* cubic perovskite potassium nickel trifluoride: r²SCAN+U, at 300 K with vibrations volume at 300 K with vibrations by r2SCAN+U 13.18 Å³ per atom